DFT results

DFT-PBEsol run on Cd4HgS5 (I-4) finished: reciprocal of the direction-averaged inverse hole effective mass = 0.213 m_0, shear modulus (VRH average) = 17.31 GPa, E_VRH = 47.46 GPa, C11 = 79.72 GPa, C12 = 48.96 GPa
PET-OMat-S (machine-learned potential) run on K2AgCoF6 (Fm-3m), (001)-plane biaxial strain: +0.5% finished: strain energy per atom = 0.222 meV atom⁻¹, direction-averaged in-plane stress σip (positive for tension) = 0.472 GPa
DFT-PBE run on ordered AlP0.5As0.5 (R3m), (0001)-plane biaxial strain: +1% finished: strain energy per atom = 2.249 meV atom⁻¹, direction-averaged in-plane stress σip (positive for tension) = 1.618 GPa
HSEsol run on CsBiSeTe (Pmm2) finished: calculated energy band gap = 0.39 eV
SevenNet-0 (machine-learned potential) run on Zr3CrN4 (Pm-3m) finished: lowest optical-branch frequency at the BZ center (negative for an imaginary mode) = -131.4 cm^-1
DFT-PBEsol run on ThSi (P63/mmc), +1.5% strain applied along the [0001] axis finished: average transverse strain = -0.224 %
WC run on tetragonal perovskite SrHfO3 finished: relative energy vs. the Pm-3m polymorph = -30.86 meV atom⁻¹
DFT (LDA) run on cubic ZnS finished: formation energy per atom = -0.82 eV/atom [experiment: formation enthalpy = -203 kJ/mol, or -1.05 eV/atom (β)]
DFT-PBE run on MgSiO3 (Pmn21), under an applied pressure of 2 GPa finished: calculated min. direct gap = 3.413 eV [experiment: MgSiO3 (enstatite, Pbca) at ambient pressure: band gap = 8.8 eV (300 K, normal-incidence specular reflectance)]
DFT-PBE run on VBr3, freestanding sheet finished: total magnetic moment per atom = 0.50 Bohr magnetons per atom
DFT-PBE run on Ir3Te5Se (Cm) finished: shortest bond length from Ir to its first coordination sphere = 2.565 Å, longest Ir bond length in the first coordination shell = 2.743 Å
GLLB-SC run on Ba2PbSnF8 (P4mm) finished: reciprocal of the direction-averaged inverse hole effective mass = 1.748 m_0
TPSS run on ordered AlP0.25As0.75 (Pm) finished: reciprocal of the direction-averaged inverse hole effective mass = 0.334 m_0
RPBE run on In2Te5 (I4/m) finished: C33 = 33.04 GPa, C44 = 0.46 GPa, polycrystalline Poisson's ratio ν (Hill average) = 0.275, polycrystalline longitudinal elastic wave velocity vl = 1.555 km s⁻¹, isotropic aggregate VS = 0.867 km s⁻¹, elastic-constant Debye temperature TD = 82.99 K
PBE+U run on Rb3FeSn2O7 (C2/c) finished: total magnetic moment per atom = 0.39 Bohr magnetons per atom
DFT-PBE run on Ga2AlAs3 (Cm) finished: effective mass of electrons = 0.06 m_0
rVV10 run on NbSiC2 (R3m) finished: calculated energy band gap = 0.00 eV
PET-OMAD-S+D3(BJ) (machine-learned potential) run on Ta3N5 (Imm2), (001)-plane biaxial strain: -3% finished: strain energy per atom = 34.90 meV atom⁻¹, direction-averaged in-plane stress σip (positive for tension) = -17.62 GPa
PET-MAD-S 1.6 (machine-learned potential) run on In5P2Sb3 (Imm2) finished: V/N = 30.9 Å3/atom
DFT (LDA) run on TaSe2, freestanding sheet, uniaxial strain of +3% parallel to the shortest primitive vector, no Poisson relaxation finished: calculated energy band gap = 0.00 eV
DFT-PBEsol run on ordered In0.5Al0.5N (P3m1) finished: calculated min. direct gap = 0.984 eV [experiment: In0.5Al0.5N (alloy, wurtzite, P63mc): optical gap = 2.56 eV (film, sputtered on sapphire, degenerate n-type 10^20-10^21 cm-3, Burstein-Moss shifted)]
SevenNet-l3i5 (machine-learned potential) run on Na2SeO (P63mc) finished: V/N = 20.9 Å3/atom
revPBE+D3 run on Hg2Zn3SeTe4 (Imm2) finished: V/N = 29.3 Å3/atom
DFT-PBE run on BaSi6N8 (Imm2) finished: effective mass of electrons = 1.02 m_0